DFT results

[G0W0 from r2SCAN + r2SCAN relaxation energies] 3C-SiC, Pt_C (remark: spin-orbit coupling matters here, and is left out; less sure for a partly filled d or f shell; a charge may not be stable; not converged with the cell's size; not checked against measurements): (+2/+1) level relative to the valence band maximum = 1.89 eV, (+1/0) level relative to the valence band maximum = 2.16 eV
[DD-PBE0 + transition-state theory with r2SCAN prefactors] H at an interstitial site in amorphous In-Ga-Zn oxide (In:Ga:Zn = 3:2:1 at. ratio), 174-atom sample no. 8 (remark: a learned potential made the glass; the activation energy is too high, to judge by measurements): activation energy of the defect diffusion coefficient, charge +1, 100–400 °C = 1.01 eV, base-10 logarithm of the diffusivity prefactor D_0 in cm²/s in the +1 charge state, 100–400 °C = -2.0
[HISS] O vacancy near the interface of monoclinic HfO₂(001) on amorphous SiO₂, 1.5 Å into the monoclinic HfO2 from interface 1, total charge 0, reaction: the O vacancy + H2 → 2 H on its cations (remark: one path at one site in one model; the H2 is bound to the site; not checked against measurements): reverse barrier = 1.51 eV
[r2SCAN+rVV10] single nickel adatom supported on monolayer HfS₂ in the 1T phase (remark: this method missed its lab check on metal adatoms): adatom adsorption energy, E_ads = E(slab+atom) − E(slab) − E(atom) = -4.221 eV
[rev-vdW-DF2//r2SCAN+rVV10] OH-terminated amorphous SiO₂ (4.1 OH nm⁻²), reaction [C5H13O2Si]* + Mo(CO)6 → [C5H13O2Si]Mo(CO)5* + CO at a full inhibitor layer of trimethoxy(propyl)silane (bound by Si(nPr)(OMe)3 + H* → SiC5H13O2* + CH4O; 2.8 per nm²), less one molecule per cell,, 1.45 nm² cell (remark: not checked against measurements; one patch of a glass that a learned potential made; the slab has a lower form): TS energy relative to separated reactants = 0.99 eV, ΔE‡ (from the adsorbed state) = 1.55 eV, ΔE, separated reactants → adsorbed products = 0.55 eV, energy of the separated products relative to the separated reactants = 0.70 eV
[DFT (PBEsol)] CuAl2 (I4/mcm), Sn on Al's site (remark: not checked against measurements): E_f − E_f,min for Sn sites, Cu-rich limit bounded by zero native defect formation energy = 0.00 eV, E_f − E_f,min for Sn sites, Al-rich limit bounded by zero native defect formation energy = 0.00 eV, formation energy relative to the most stable Sn site, at the midpoint of the chemical potential range = 0.00 eV
[DFT (r2SCAN)] low-density amorphous structure of InGaZnO₄ at 5.53 grams per cubic centimetre, O atom (bonded to 2 In, 1 Ga and 1 Zn at 1.90 to 2.22 Å), defect-free, quenched sample 6 (remark: such values missed their lab check; a learned potential made the glass): NQCC C_Q for ¹⁷O = 2.86 MHz, quadrupolar asymmetry parameter η_Q = 0.66
[RPBE//rev-vdW-DF2] CH2C adsorbed on Cu(111) (remark: the same calculation in rev-vdW-DF2 missed its lab check): formation energy w.r.t. CH₄(g) + H₂(g) = 3.96 eV
[HSE06 ΔSCF on r2SCAN+rVV10 geometries] non-crystalline Al₂O₃ carrying 7.2 fluorine atoms per nm² of surface, C atom (bonded to 3 H and C) of intact adsorbed EtSH, coverage 0.90 per nm² (remark: its lab check passed, but had no case like this; one small patch, and a learned potential made the glass; the surface is metastable, as it has a lower form; a bond of the surface opens): C 1s BE (vs. E_vac of the adsorbate-free surface, one-point calibration to experiment) = 291.29 eV
[PBEsol on HSE06 geometries] diamond cubic Si (Fd3̄m), Oᵢ-N_Si complex, charge 0, spin 1/2, about C1 symmetry, nucleus: O with 2 Si at 1.62 to 1.64 Å, part of the defect, 3.65 Å from the atom with the most spin: isotropic ¹⁷O HFCC = -2.71 MHz, anisotropic ¹⁷O hyperfine coupling constant b (A∥ = a + 2b) = -0.78 MHz, eQV_zz/h at the ¹⁷O nucleus = -4.70 MHz, spin-up minus spin-down electron count in the atom's Voronoi cell = 0.009 electrons
[transition-state theory with Eckart tunneling on PBE0-D3(BJ)//ωB97X-D3(BJ)] the gas-phase addition MoO2Br2 + N2H4 → MoO(NH2NH)(OH)Br2 (remark: not checked against measurements; may be far slower at low pressure): log₁₀[k_∞(100 °C)/(cm³ molec⁻¹ s⁻¹)] = -21.5, log₁₀[k_∞(200 °C)/(cm³ molec⁻¹ s⁻¹)] = -20.3, log₁₀[k_∞(300 °C)/(cm³ molec⁻¹ s⁻¹)] = -19.4, log₁₀[k_∞(400 °C)/(cm³ molec⁻¹ s⁻¹)] = -18.7
[HSE06 on r2SCAN+rVV10 geometries] Pbcn Hf₀.₅Zr₀.₅O₂ (110) slab in vacuum (4 cation layers), indexed on a 5.0 × 5.7 × 5.2 Å cell, Hf and Zr in alternate planes, bare (remark: not checked against measurements; the k-mesh can miss a band edge): χ (bulk CBM, two-surface average) = 1.31 eV
[DFT (r2SCAN)] Ge at a Σ17(530)[001] STGB of bcc Mo, substituting on the most open Mo site, one solute atom per 0.87 nm² (remark: this method missed its lab check): impurity segregation energy with respect to the substitutional position in bulk Mo (negative = attractive) = -0.34 eV
[transition-state theory on r2SCAN-D4//PBE0-D3(BJ)] gas-phase reaction MoOF3 + SiH4 → Mo(O)HF2 + SiH3F (remark: not checked against measurements): log10(k_obs/s⁻¹) under pseudo-first-order conditions, 100 Pa co-reactant, 200 °C = 0.2, log10(k_obs/s⁻¹) under pseudo-first-order conditions, 100 Pa co-reactant, 300 °C = 0.5, log10(k_obs/s⁻¹) under pseudo-first-order conditions, 100 Pa co-reactant, 400 °C = 0.8
[r2SCAN+rVV10] F adsorbed on clean Ir(111), coverage 11.8 nm⁻², removal of one surface atom as IrF4(g), 0.76 nm² cell (remark: not checked against measurements; an upper bound): energy cost of removal at the easiest site found, with any ligands abstracted from the surface = 4.79 eV
[r2SCAN+rVV10 with HSE06 band edges] zinc blende AlSb, Wᵢ, with the pure elements as reservoirs (remark: a lower state may be missing; not checked against measurements): formation energy with the Fermi level at midgap = 4.05 eV, most stable charge state with the Fermi level at midgap = 0.00 e
[transition-state theory on r2SCAN+rVV10] clean W(110) surface, reaction MoO2(acac)2 → C10H13MoO6* + H* (by C-H scission; MoO2(acac)2 = bis(acetylacetonato)dioxomolybdenum), 1.48 nm² cell, gas at 10 Pa (remark: this method missed its lab check on sticking probabilities; other bonds change too; the adsorbed molecule has a nearly broken bond): log10 of the net turnover frequency in s⁻¹ at 150 °C, neglecting competing reactions = 4.2, log10 of the net turnover frequency in s⁻¹ at 250 °C, neglecting competing reactions = 4.1, log10 of the net turnover frequency in s⁻¹ at 350 °C, neglecting competing reactions = 4.1, log10 of the net turnover frequency in s⁻¹ at 450 °C, neglecting competing reactions = 4.0
[r2SCAN+rVV10] clean Ru(0001) surface, reaction Hf(OiPr)4 → C12H27HfO4* + H* (by C-H scission; Hf(OiPr)4 = tetraisopropoxohafnium) at a full inhibitor layer of (dimethylamino)trimethylsilane (bound by SiMe3(NMe2) → SiC5H14N* + ½ H2; 1.9 per nm²), less one molecule per cell,, 1.57 nm² cell: C–H distance of the forming or breaking bond in the activated complex = 1.56 Å, H–Ru distance of the forming or breaking bond in the activated complex = 1.69 Å, C–Ru distance of the forming or breaking bond in the activated complex = 2.43 Å
[a collision-limit estimate on ωB97M(2)//PBE0-D3(BJ)] gas-phase reaction ReCl4 → ReCl3 + Cl (remark: not checked against measurements; a ground state's spin is unsure): log10 of the upper limit to the high-pressure-limit rate constant (s⁻¹) at 200 °C = -17.7, log10 of the upper limit to the high-pressure-limit rate constant (s⁻¹) at 300 °C = -11.6, log10 of the upper limit to the high-pressure-limit rate constant (s⁻¹) at 400 °C = -7.3
[spin-polarized r2SCAN+rVV10 on geometries relaxed without spin] a shorted capacitor of polar (Pca21) Hf0.5Zr0.5O2 (001) between CoAl(110) electrodes, 8 cation planes thick, ordered alloy, CsCl-type CoAl strained to fit the film, abrupt single-domain model, polarization counted from cubic fluorite (remark: the same calculation in HSE06 missed its lab check; the electrode is strained by up to 6.9%; sensitive to spin): conduction-band offset from the electrode Fermi level (P away from the interface) = 1.40 eV, n-type SBH (polarization into the interface) = 2.35 eV, p-type SBH (polarization away from the interface) = 3.23 eV, hole barrier height for polarization directed toward the interface = 2.28 eV
[r2SCAN+rVV10] wz-GaN with a cation-site Sc concentration of 33.3%, (0001) film at +1% biaxial strain, one quasi-random Ga32Sc16N48 cell: average Born effective charge of Ga perpendicular to the c axis = 2.73 e, mean transverse (Born) effective charge Z*_T of Ga for displacement and polarization along c = 2.82 e, average Born effective charge of Sc perpendicular to the c axis = 3.02 e, mean transverse (Born) effective charge Z*_T of Sc for displacement and polarization along c = 3.34 e, average Born effective charge of N perpendicular to the c axis = -2.83 e, mean transverse (Born) effective charge Z*_T of N for displacement and polarization along c = -2.99 e
[vdW-DF2] WCl₅ on clean Co(0001), coverage 1.19 per nm², intact: shortest interfacial W-Co bond, adsorbate W to substrate Co = 2.49 Å
[DFT (r2SCAN)] amorphous In2O3, O atom (bonded to 4 In; 2.89 Å from the defect) at an O vacancy (charge +2; the missing O was bonded to 3 In; nearest metals In at 2.1 Å, In at 2.5 Å, In at 3.3 Å, In at 3.4 Å and In at 3.5 Å) (remark: not checked against measurements; a learned potential made the glass; includes a lasting rearrangement of the glass; without the cell's charged background, about 0.2 eV higher per unit of positive charge; with the core hole its sign may differ): O 1s binding energy shift without final-state effects, relative to the O average in the defect-free film = 0.42 eV, ΔE_B(O 1s, initial state) with respect to the same site in the defect-free cell = 0.46 eV
[DFT (r2SCAN)] amorphous In-Ga-Zn oxide (In:Ga:Zn = 5:1:6), Zn atom (bonded to 4 O at 1.89 to 1.99 Å) (the lower in coupling of 2 such), defect-free, quenched sample 3 (remark: such values missed their lab check; a learned potential made the glass): C_Q (e²qQ/h) of ⁶⁷Zn = -18.3 MHz, quadrupolar asymmetry parameter η_Q = 0.78